crystal	symmetry	method	result
GeOF$_2$	Pnna	r²SCAN+rVV10	electron DOS effective mass 0.62 m0; N$_C$ (300 K) 1.2e+19 cm⁻³; energy separation to the next conduction band 0.61 eV; m$_h$* 9.7 m0; m$_h$* (DOS) 18 m0; valence band effective density of states N$_v$ at 300 K 1.9e+21 cm⁻³
Na$_4$CeDy$_3$S$_8$	R$\bar{3}$m	r2SCAN	electron DOS effective mass 0.79 m0; N$_C$ (300 K) 1.8e+19 cm⁻³; energy offset of the next same-spin conduction band 0.00 eV; exchange splitting between the conduction band minima of the two spin channels 0.05 eV; m$_h$* (DOS) 18 m0; valence band effective density of states N$_v$ at 300 K 2e+21 cm⁻³
Hg$_3$GeTe$_2$F$_6$	P$\bar{3}$m1	r²SCAN+rVV10	electron DOS effective mass 0.81 m0; N$_C$ (300 K) 1.8e+19 cm⁻³; energy separation to the next conduction band 0.13 eV; m$_h$* 1.5 m0; m$_h$* (DOS) 4.6 m0; valence band effective density of states N$_v$ at 300 K 2.5e+20 cm⁻³
K$_2$ZnCl$_2$F$_2$	I4/mmm	r2SCAN	electron DOS effective mass 0.51 m0; N$_C$ (300 K) 9.1e+18 cm⁻³; energy separation to the next conduction band 3.07 eV; m$_h$* 4.9 m0; m$_h$* (DOS) 9.1 m0; valence band effective density of states N$_v$ at 300 K 6.9e+20 cm⁻³
C$_8$H$_{16}$N$_2$O$_4$	P2$_1$/c	r²SCAN+rVV10	electron DOS effective mass 13 m0; N$_C$ (300 K) 1.2e+21 cm⁻³; energy separation to the next conduction band 0.00 eV; m$_h$* 31 m0; m$_h$* (DOS) 21 m0; valence band effective density of states N$_v$ at 300 K 2.5e+21 cm⁻³
SmBiW$_2$O$_9$	Pnma	r2SCAN	electron DOS effective mass 2.2 m0; N$_C$ (300 K) 8e+19 cm⁻³; energy separation to the next conduction band 0.00 eV; m$_h$* 4.7 m0; m$_h$* (DOS) 7.4 m0; valence band effective density of states N$_v$ at 300 K 5e+20 cm⁻³
CaVO3	P-1	r²SCAN+U	electron DOS effective mass 4.7 m0; N$_C$ (300 K) 2.6e+20 cm⁻³; energy offset of the next same-spin conduction band 0.10 eV; exchange splitting between the conduction band minima of the two spin channels 0.75 eV; m$_h$* 6.1 m0; m$_h$* (DOS) 5.6 m0
K$_3$PuO$_4$(OH)$_2$·2H$_2$O	P2$_1$/c	r2SCAN	electron DOS effective mass 9.1 m0; N$_C$ (300 K) 6.9e+20 cm⁻³; energy offset of the next same-spin conduction band 0.00 eV; exchange splitting between the conduction band minima of the two spin channels 0.07 eV; m$_h$* 4.3 m0; m$_h$* (DOS) 2.6 m0
Li$_2$Mn(CO$_3$)(PO$_4$)	P2$_1$/m	r²SCAN+U	electron DOS effective mass 2.9 m0; N$_C$ (300 K) 1.2e+20 cm⁻³; energy offset of the next same-spin conduction band 0.17 eV; exchange splitting between the conduction band minima of the two spin channels 2.22 eV; m$_h$* 7.2 m0; m$_h$* (DOS) 8.5 m0
KAuNpTe$_3$	Cmcm	r²SCAN+rVV10	electron DOS effective mass 4.2 m0; N$_C$ (300 K) 2.1e+20 cm⁻³; energy offset of the next same-spin conduction band 0.01 eV; m$_h$* 1.2 m0; m$_h$* (DOS) 2.5 m0; valence band effective density of states N$_v$ at 300 K 1e+20 cm⁻³
CoNpI$_6$	C2/m	r²SCAN+U+rVV10	electron DOS effective mass 7.8 m0; N$_C$ (300 K) 5.4e+20 cm⁻³; energy offset of the next same-spin conduction band 0.01 eV; m$_h$* 4.0 m0; m$_h$* (DOS) 6.3 m0; valence band effective density of states N$_v$ at 300 K 3.9e+20 cm⁻³
LiTlPb$_2$Cl$_6$	R3	r²SCAN+rVV10	electron DOS effective mass 4.8 m0; N$_C$ (300 K) 2.6e+20 cm⁻³; energy separation to the next conduction band 0.14 eV; m$_h$* 1.0 m0; m$_h$* (DOS) 0.95 m0; valence band effective density of states N$_v$ at 300 K 2.3e+19 cm⁻³